Simulation summary

Zn5Sb4O15 (space group P3c1) by DFT-HSE06 -> computed least direct gap 2.12 eV, computed band gap with spin-orbit coupling 2.12 eV
Al2SbAs (space group Pmn21) by r2SCAN+rVV10 -> formation energy -0.40 eV/atom
CuLaO3 (space group R-3c) by DFT-r2SCAN -> energy to give off O2 1.82 eV per molecule, mass that the first step gives off as O2 2.1 %
KBa2Pu2O6F (space group Cmc21) by r2SCAN+rVV10 -> density 7.12 g/cm³, energy above competing phases 104 meV/atom, cohesive energy 5.78 eV/atom